DFT results

AlBa2Te4 [No. 11] was studied in r²SCAN+rVV10, where its elastic stiffness C46 equals -0.7 GPa.
Within DFT-r2SCAN, Pd3RhSi2 [No. 26] is found to have a ΔH_f of -0.70 eV atom⁻¹.
Within r²SCAN+rVV10, C15H10O2 [No. 2] is found to have a calculated VBM–CBM gap of 2.72 eV.
CoF8Na2Ni [No. 65] was studied in r²SCAN+U, where its electron density-of-states effective mass equals 18 m_e, its effective DOS N_c (T = 300 K) equals 1.9e+21 cm^-3, its energy difference from the first conduction band to the next with the same spin equals 0.68 eV, its hole effective mass m_p* equals 12 m_e, its density-of-states mass m_d* for holes equals 16 m_e and its effective DOS N_v (T = 300 K) equals 1.6e+21 cm^-3.
Zn4Al3 [P-1] was studied in DFT-r2SCAN, where its reflectance trough wavelength equals 610 nm and its reflectivity at the bottom of the spectral dip equals 70 %.
Within r²SCAN+rVV10, C3H7NO7Zn [No. 19] is found to have an occupation n_2p per C atom of 1.9, an occupied C 2p band centre relative to the VBM of -6.18 eV, an occupation n_2p per O atom of 4.7 and an occupied O 2p band centre relative to the VBM of -3.51 eV.
BiRbTe2 [No. 166] was studied in r²SCAN+rVV10, where its ΔH_f equals -0.73 eV atom⁻¹.
Within DFT-r2SCAN, Al2Si4W3 [No. 5] is found to have a reflectivity for light of wavelength 450 nm of 46 %, a reflectivity for light of wavelength 550 nm of 47 %, a reflectivity for light of wavelength 633 nm of 46 % and a reflectivity for light of wavelength 650 nm of 46 %.
Within DFT-r2SCAN, Br2Ca2HgO2 [No. 12] is found to have a band gap pressure coefficient of 77.0 meV/GPa, a calculated V(dE_g/dV) of -3.47 eV and a bulk modulus B of 45.1 GPa.
Within DFT-r2SCAN, Co5PtS8 [No. 216] is found to have a Bader volume averaged over Co sites of 9.8 Å^3, a Bader volume averaged over Pt sites of 21.1 Å^3 and a Bader volume averaged over S sites of 17.8 Å^3.
Hf2InN [No. 166] was studied in DFT-r2SCAN, where its elastic stiffness C11 equals 287 GPa, its elastic stiffness C12 equals 66.9 GPa, its elastic stiffness C13 equals 103 GPa, its elastic stiffness C33 equals 250 GPa, its elastic stiffness C44 equals 76.1 GPa and its elastic stiffness C14 equals 24.5 GPa.
Within DFT-r2SCAN, La2Ir2Al [C2/c] is found to have an occupation n_3p per Al atom of 2.0 and an occupied Al 3p band centre relative to E_F of -2.80 eV.
Within r²SCAN+rVV10, rock salt BiHo is found to have a K_0 of 63 GPa.
Within DFT-r2SCAN, Bi3Ge3La10 [No. 189] is found to have a number of interstitial electrons per formula unit of 0.43.
Y2W2O9 [P21/c] was studied in DFT-r2SCAN, where its hull distance equals 14 meV per atom, its atomisation energy per atom equals 6.84 eV atom⁻¹, its volumetric mass density equals 7.27 g/cm^3 and its formation enthalpy with spin-orbit coupling equals -3.001 eV atom⁻¹.
Within r²SCAN+rVV10, Ca3LaSe4 [No. 65] is found to have an atomic volume of 26.3 Å^3/atom.